At the DFT-r2SCAN level, a nearest-neighbor Si_La–O_i pair in A-type lanthanum oxide (charge -1, on the O site with 4 La at 2.37 to 2.45 Å, atom: O with 1 Si at 1.63 Å and 3 La at 2.49 to 2.62 Å, part of the defect) shows a ground-state q_Bader(O) of -1.53 e.

According to r2SCAN on r2SCAN+rVV10 geometries, an O atom (in C2H6ClO3Si; bonded to 2 O) of the adsorbed product of the step O-SiMe2Cl* + O3 → O-SiMeCl(OOOMe)* (earlier: SiMe2Cl2 binds at O-H and loses Cl as HCl) on (101) face of alpha-cristobalite SiO2 carrying 4.9 hydroxyls per square nanometre as single silanols (coverage 0.61 per nm²) (remark: the product may have lower forms; less sure, as electrons probably drifted into a level that the hole pulls down) has a QTAIM charge of O in the presence of the core hole, including the hole's charge of 0.01 e and a core-hole-induced increase in the adsorbate's Bader electron count (overestimates CT) of 0.08.

According to r2SCAN on r2SCAN+rVV10 geometries, a surface O atom (bonded to 2 Hf, and to Ta of the adsorbate; 1.0 Å below the adsorbate-free surface's top heavy atom) beside the adsorbed product of the step O-H* + Ta(NtBu)(NEt2)3 → O-Ta(NtBu)(NEt2)2* + HNEt2 on amorphous HfO2 with 6.7 OH per nm² (coverage 0.84 per nm²) (remark: one small patch, and a learned potential made the glass; the product may have lower forms) has a Bader atomic charge q(O) in the electronic ground state of -1.31 e and a QTAIM charge of O in the presence of the core hole, including the hole's charge of -0.79 e.

According to DFT-r2SCAN, a nearest-neighbor La_Al–Cu_i pair in sapphire (alumina) (charge +1) has a mean QTAIM charge q(O) of 3 atoms 5.0 Å from the centre of the defect of -1.67 e.

At the DFT-r2SCAN level, a nearest-neighbor F_O–Hf_Zr pair in monoclinic zirconia (charge +1, on the O site with 3 Zr at 2.05 to 2.16 Å) shows a Bader charge of one O atom 2.1 Å from the defect center of -1.30 e, a Bader charge of one O atom 2.2 Å from the defect center of -1.30 e, a Bader charge of one O atom 2.3 Å from the defect center of -1.35 e, a Bader charge of one O atom 2.4 Å from the defect center of -1.36 e, a Bader charge of one Zr atom 2.8 Å from the defect center of 2.67 e and a mean QTAIM charge q(O) of 2 atoms 3.0 Å from the centre of the defect of -1.35 e.